Computed values

| Formula | Space group | Case | Method | Remark | Result | experiment |
|---|---|---|---|---|---|---|
| BeCsFS | No. 187 | - | HSE06 | - | magnetization M 0.00 μB per atom | - |
| NaNi2Sb2Ta | No. 160 | - | PBEsol | - | calculated density 8.55 g/cm^3; electronic density of states at the Fermi level N(E_F) 0.14 per eV per atom | - |
| NiPdPt2O6 | Cmmm | - | r2SCAN | - | formation energy -0.74 eV atom⁻¹ | - |
| Cr2F12Li3Na3 | No. 230 | - | r²SCAN+U | - | calculated density 3.05 g/cm^3; energy relative to competing phases -9 meV/atom | density = 2.99 g/cm³ (garnet, powder, experimental density, not X-ray) |
| LiNiMoCl6 | P2221 | - | r²SCAN+U+rVV10 | - | formation energy -1.31 eV atom⁻¹ | - |
| AsBa2 | No. 164 | - | r2SCAN | - | calculated density 3.56 g/cm^3; energy relative to competing phases 41 meV/atom; E_coh 3.40 eV atom⁻¹; electronic density of states at the Fermi level N(E_F) 0.50 per eV per atom | - |
| B2Be11C4Si | No. 156 | - | HSE06 | - | calculated minimum direct energy gap 2.91 eV | - |
| Ba3SrBi2O9 | P-3m1 | - | r2SCAN | the crystal is unstable | energy cost of O2 loss 1.55 eV per molecule | - |
| K2P2Si | No. 72 | - | PBE | - | magnetization M 0.00 μB per atom | - |
| potassium hexafluoroarsenate | No. 148 | - | AFQMC on cohesion (with the RPA's size correction) | - | cohesive energy from auxiliary-field quantum Monte Carlo 3.75 eV atom⁻¹; relative correlation contribution to the cohesive energy 39 % | - |
| AgBiSrTe3 | No. 63 | - | r²SCAN+rVV10 | - | magnetization M 0.00 μB per atom | - |
| MnNi6O7 | No. 12 | - | r²SCAN+U | - | calculated band gap E_g 2.73 eV | - |
| UNCl | R-3m | - | r²SCAN+rVV10 | the magnetic order is undecided | magnetization M 0.67 μB per atom | - |
| mercurous fluoride | No. 139 | - | r²SCAN+D4 | - | calculated density 10.04 g/cm^3; energy relative to competing phases -103 meV/atom | density = 8.73 g/cm³ (288 K) |
| iron dinitride | No. 58 | - | PBE | - | V/N 7.7 A^3/atom | - |
| Al2Sr | No. 141 | compare: structure | BEEF-vdW against the same structure | - | ΔE(BEEF-vdW) vs. the trial's reported lower-lying structure 62 meV/atom | - |
| OsSiZr | No. 46 | - | r2SCAN | - | V/N 15.9 A^3/atom | - |
| BGaO8P2 | No. 154 | - | r2SCAN | - | V/N 11.1 A^3/atom | - |
| CaCrF6Na | No. 163 | - | r²SCAN+U | - | calculated minimum direct energy gap 4.23 eV | - |
| KRuO3 | R-3 | - | r2SCAN | - | formation energy -1.34 eV atom⁻¹ | - |
| LaCO | C2/m | - | r2SCAN | - | calculated density 5.34 g/cm^3; energy relative to competing phases 27 meV/atom; E_coh 6.92 eV atom⁻¹ | - |
| titanium trifluoride | No. 80 | - | r²SCAN+U | - | calculated minimum direct energy gap 2.20 eV | - |
| H3HgTi3 | No. 223 | - | r2SCAN | - | magnetization M 0.19 μB per atom | - |
| CaLiSb | No. 62 | - | r²SCAN+rVV10 | - | V/N 24.2 A^3/atom | - |